- AlI3 adsorbed on Al-terminated Al3Ta(110) precovered with 5.7 I per nm², 1.4 nm² cell: rev-vdW-DF2 (remark: the layer rearranges into a higher form than its reference, and a lower one may exist; an adsorbed state may be short-lived) shortest bond from adsorbate Al to surface Ta 2.97 Å, shortest bond from adsorbate Al to surface Al 3.01 Å, shortest bond from adsorbate I to surface Al 2.70 Å, longest Al-I bond length within the adsorbate 2.76 Å